With PET-OMat-S (machine-learned potential), we obtain for the CoNi4Rh4 (100) surface (I4/mmm, no. 139) (7.6 Å film) a γ_surf of 2.2 J/m².